OFR2 predicts that neutral V$_\text{Y}$ in Sc$_{7}$Y [No. 225] (32-atom cell, Y-rich) (remark: doubtful: it includes the strain energy of another functional's geometry) has a formation energy of 2.2 eV.
r²SCAN+SOC gives Al$_{8}$Pt$_{2}$RhIr$_{5}$ [No. 69] (remark: doubtful: it includes the strain energy of another functional's geometry) an energy of mixing from Rh3PtAl4 and Ir3PtAl4 in the Pmmm structure of 0.789 meV/atom.
HSE03 predicts that Pd$_{2}$Co$_{3}$ [No. 187] has a density of states within about 0.4 eV of the Fermi level of 0.518 states/eV per atom, a spin polarisation near the Fermi level of -54.13 % and a largest spin moment on one atom of 2.296 μB.
r2SCAN meta-GGA predicts that Zr substituting for Hf in HfNiAl5 [P4/mmm] (1 in 4) has a lattice constant a of 4.100 Å, a lattice constant c of 6.643 Å, a mean distance from the doped site to its 12 nearest neighbours of 2.885 Å and a change in volume per atom of 0.283 %.
DFT (PBEsol) predicts that Sr$_{5}$O$_{4}$ [No. 87] has a bulk modulus of 63 GPa.
HISS gives S$_\text{O}$ (next to 2 Al and 2 Ga) in Al$_{2}$Ga$_{3}$CuO$_{8}$ [No. 44] (1 in 16) a computed widest gap near the Fermi level of 2.211 eV and a computed gap between filled and empty levels of 2.211 eV.
DFT (PBEsol) gives Pt$_{12}$W [No. 204] a density of states within about 0.4 eV of the Fermi level of 1.067 states/eV per atom, a shear modulus (Hill average) of 72.36 GPa, a Young's modulus (Hill average) of 199.0 GPa, an elastic constant C11 of 367.3 GPa, an elastic constant C12 of 214.3 GPa and an elastic constant C44 of 69.73 GPa.
DFT (PBEsol) predicts that the AgNi$_{2}$Si (110) surface [No. 123] (9.7 Å film) has a work function of 4.7 eV.